DFT results

formula	space group	experiment	method	shear modulus [GPa]	Young's modulus [GPa]
NbSe (niobium monoselenide)	No. 187	-	r2SCAN+rVV10	88	224
B3 beryllium telluride	-	-	r2SCAN	43	103
Ca3Al2TiSi3O13F2	P-1	-	r2SCAN	80	201
ilmenite-type lithium tantalate	-	LiTaO3 (R3c): Young's modulus = 200 GPa (approximate value); LiTaO3 (trigonal, R3c): shear modulus = 92.02 GPa (298 K, Hill average of measured adiabatic single-crystal elastic constants)	r2SCAN+U	40	105
BaCoSiO4	P63	-	r2SCAN+U	34	88
Cd2HgS3	No. 9	-	r2SCAN	16	45
Ga8In7MoSb16	No. 121	-	r2SCAN+rVV10	21	55
In4Hf3	No. 127	-	PBEsol	41	106